| Crystal | Symmetry | System | Method | Remark | Result |
|---|---|---|---|---|---|
| Cu2AgI4 | P-42m | +1.2% biaxial strain in the (001) plane | PBEsol | - | ΔE vs. the undeformed cell 0.729 meV/atom; mean in-plane stress σ∥ (positive = tensile) 0.335 GPa |
| AlGa2P2As | Cm | +1.6% uniaxial strain along [100] | PBEsol | - | ΔE vs. the undeformed cell 2.068 meV/atom; uniaxial stress (tension positive) 1.974 GPa |
| 15R-SiC | - | +1.6% uniaxial strain along [11-20] | PBEsol | - | ΔE vs. the undeformed cell 3.721 meV/atom; uniaxial stress (tension positive) 7.136 GPa |
| Ba3V2O8 | R-3m | -1% biaxial strain in the (0001) plane | BLYP | - | ΔE vs. the undeformed cell 1.387 meV/atom; mean in-plane stress σ∥ (positive = tensile) -1.079 GPa |
| Mo2CaO5 | P2_1/m | +1.5% biaxial strain in the (100) plane | HSE06 | doubtful: the cell isn't fully relaxed | ΔE vs. the undeformed cell 4.809 meV/atom; mean in-plane stress σ∥ (positive = tensile) 3.842 GPa |
| ilmenite-type NaNbO3 | R-3 | +1% biaxial strain in the (0001) plane | r²SCAN | - | ΔE vs. the undeformed cell 2.360 meV/atom; mean in-plane stress σ∥ (positive = tensile) 2.920 GPa |
| Sr4Au4As3P | Imm2 | -1.5% biaxial strain in the (001) plane | MACE-MPA-0 (machine-learned potential) | - | ΔE vs. the undeformed cell 2.396 meV/atom; mean in-plane stress σ∥ (positive = tensile) -0.981 GPa |
| Cu2O | Pn-3m | +3% shear strain between [110] and [001] | r2SCAN+D3(BJ)-ATM | - | ΔE vs. the undeformed cell 0.195 meV/atom; shearing stress (τ) 0.167 GPa |
| Si3C | P-3m1 | +1% uniaxial strain along [11-20] | CHGNet 0.3.0 (machine-learned potential) | doubtful: it relaxed to a cell whose proportions differ from the given one's by over 8% | ΔE vs. the undeformed cell 0.328 meV/atom; uniaxial stress (tension positive) 1.024 GPa |
| BiTaLi2O6 | R3 | +1.5% biaxial strain in the (0001) plane, other dimensions held | r2SCAN+rVV10 | - | ΔE vs. the undeformed cell 4.252 meV/atom; mean in-plane stress σ∥ (positive = tensile) 4.045 GPa |
| Ta2LiNaS4 | P-3m1 | -1% biaxial strain in the (0001) plane | PET-OMAD-S (machine-learned potential) | - | ΔE vs. the undeformed cell 2.315 meV/atom; mean in-plane stress σ∥ (positive = tensile) -2.294 GPa |
| Cd3Zn4Se7 | R3m | +2% biaxial strain in the (0001) plane | r²SCAN | - | ΔE vs. the undeformed cell 6.293 meV/atom; mean in-plane stress σ∥ (positive = tensile) 1.948 GPa |